* tetragonal MgIr₂O₆ (space group P4₂/mnm, tetragonal), (001)-oriented surface, 18.5 Å film: HSE06 work function 6.39 eV